Task: estimate the DFT-r2SCAN result for Co2Ni in I41/amd.
Answer: absorption cross section per unit volume of a small sphere in water from 400 to 700 nm 13 μm²/μm³ and absorption cross section per unit volume of a small sphere in water from 700 to 1350 nm 3.6 μm²/μm³

Q: What does DFT-r2SCAN give for CsRh<sub>2</sub>O<sub>4</sub> in Pmmn, orthorhombic?
A: The cesium 5p occupation number per atom is 5.9, the normalized first moment of the occupied Cs 5p projected density of states about E<sub>F</sub> is -8.50 eV, the rhodium 4d occupation number per atom is 7.2, the normalized first moment of the occupied Rh 4d projected density of states about E<sub>F</sub> is -2.63 eV, the oxygen 2p occupation number per atom is 4.9 and the normalized first moment of the occupied O 2p projected density of states about E<sub>F</sub> is -4.13 eV.

Q: What does DFT-r2SCAN give for the 155Gd Mössbauer spectrum of Gd4IrCd in F-43m?
A: The site-averaged isomer shift δ<sub>IS</sub> (rel. to SmPd<sub>3</sub> source) is 0.11 mm/s.

Task: estimate the DFT-HSE06 result for Ba4MnPa3O12 in Im-3m.
Answer: theoretical band gap 0.1 eV

Task: estimate the DFT-r2SCAN result for Nb<sub>2</sub>MnNi<sub>3</sub> in P6<sub>3</sub>/mmc, hexagonal.
Answer: net magnetization 0.4 μB/atom

Task: estimate the r2SCAN+U result for RaLuFe4O7 in P1.
Answer: energy offset ΔE to the next same-spin valence band 0.10 eV

Task: estimate the DFT-r2SCAN result for Zn15Ga in P-6m2.
Answer: ε<sub>1</sub> at 633 nm -19 and imaginary dielectric function ε<sub>2</sub>(633 nm) 59

Q: What does r2SCAN+rVV10 give for C<sub>14</sub>H<sub>12</sub>O<sub>10</sub>Pb<sub>2</sub>S<sub>2</sub> in P2<sub>1</sub>/c, monoclinic?
A: The average Bader volume of Pb is 21.2 Å^3, the average Bader volume of H is 6.2 Å^3, the average Bader volume of C is 10.2 Å^3, the average Bader volume of O is 15.6 Å^3 and the average Bader volume of S is 5.0 Å^3.